DFT results

Crystal	Space group	Case	Theory	Remark	Result	experiment
TiCu9In2	R-3m, no. 166	lead substitutional on indium, 1/8 substitution	PBEsol	doubtful	substitution energy E_sub 0.75 eV	-
RbHgF2Br	P21/m	-	LDA	-	electron effective mass 0.58 m0	-
Gd2Ti2O7	Fd-3m	Sr substituting for Gd, 1 in 8	HSE06	-	calculated largest E_g near the Fermi energy 4.134 eV; calculated HOMO-LUMO gap 0.000 eV; total spin magnetic moment of the cell 48 μ_B; maximum spin magnetic moment on a single atom 6.840 μ_B	undoped Gd2Ti2O7 (cubic pyrochlore, Fd-3m): band gap = 3.5 eV
Nb6RhAu	Pm-3, no. 200	neutral vacancy on the gold sublattice, 32-site supercell	PBEsol+DMFT	-	largest long-lived d-shell local moment in the paramagnetic state 0.111 μ_B; largest instantaneous d-shell magnetic moment 1.752 μ_B	-
CdHgSSe	Pmn21	-	PBEsol	-	lowest ω_opt(Γ) (< 0 if imaginary) 25.17 1/cm	-
TaB2	I4_1/amd, no. 141	(100) face, film 9.5 angstroms in thickness	HISS	-	electron work function 5.14 eV	TaB2 (P6/mmm): work function = 4.09 eV (298 K)
TiZn3	P6_3/mmc, no. 194	(0001) face, film 6.4 angstroms in thickness	N12-SX	doubtful: it includes the strain energy of another functional's geometry	γ_surf 1.74 J m⁻²	-
trigonal Se	-	substitutional molybdenum atom, with 5.56% molybdenum	DSH	-	calculated largest E_g near the Fermi energy 0.392 eV; total spin magnetic moment of the cell 1.978 μ_B; maximum spin magnetic moment on a single atom 1.995 μ_B	undoped Se (P3121): band gap = 1.8 eV (298 K)
Ta4MoCr	P4/mmm, no. 123	neutral tantalum-on-chromium antisite, 24 atoms per supercell, pure elements as reference	SevenNet-l3i5 (machine-learned potential)	-	ΔE_f 0.68 eV	-
Sc4NS	C2/m, no. 12	(010) face, film 8.4 angstroms in thickness	PET-OMat-S (machine-learned potential)	-	γ_surf 1.19 J m⁻²	-
Nb3Au2	I4/mmm, no. 139	-	WC	-	electronic density of states near the Fermi level (within about 0.4 eV) 0.668 states/eV per atom	-
orthorhombic perovskite NaCoF3	-	(100) face, film 11.2 angstroms in thickness	r2SCAN+rVV10	not the ground state; doubtful: it includes the strain energy of another functional's geometry	γ_surf 0.76 J m⁻²	-
CaLa4Ag5	P4/mmm	-	HSE06	-	calculated E_gap 0.00 eV	-
Ir2NiO6	P4_2/mnm, no. 136	(101) face, film 8.0 angstroms in thickness	PBEsol	-	electron work function 6.13 eV	-
Pb2SnSTe2	P3m1, no. 156	(11-20) face, film 6.6 angstroms in thickness	HISS	-	ionization energy 4.94 eV	-
SrMgPdSi2	I-4m2, no. 119	(100) face, film 4.2 angstroms in thickness	r2SCAN	-	average nearest-neighbor distance 2.584 angstrom; film thickness measured between the outermost atomic centers 3.659 angstrom; minimum nearest-neighbour distance 2.331 angstrom	-